According to DD-r2SCAN, Mg on Hf's site next to interstitial H in HfZrO4 [Pc] (net spin 0 μB at charge +1 and 1 μB at charge 0) (remark: one charge is never the lowest (negative U); one vibration describes it poorly; the host also self-traps holes; from an extrapolated curve; such barriers missed their lab check, and real ones can be far lower) has a Marcus barrier for hole capture in charge state 0 of 0.29 eV.
At the DFT (r2SCAN) level, In on Si's site next to Zn on Si's site in diamond cubic Si [Fd-3m] (net spin 1 μB at charge 0 and 0 μB at charge -1) (remark: other motions may carry the capture; depends on the cell's size; such barriers missed their lab check, and real ones can be far lower) shows a Marcus barrier for hole capture in charge state -1 of 0.35 eV.